DFT results

Cu3ZrTeI5 in No. 144, temperature: 300 by Boltzmann equation in r2SCAN+rVV10 => mean phonon thermal conductivity κph at room temperature calculated using r2SCAN with van der Waals corrections 0.53 W m-1 K-1, lowest directional κL at room temperature (r2SCAN, phonon BTE) 0.40 W m-1 K-1, ratio of κL in the most conductive direction to that in the least conductive at room temperature (Boltzmann transport, r²SCAN) 2.04, average phonon linewidth-to-frequency ratio at room temperature from the Boltzmann transport equation with r2SCAN 5.81 %, coherence fraction κC/(κP + κC) at room temperature from r2SCAN BTE calculations 25.93 %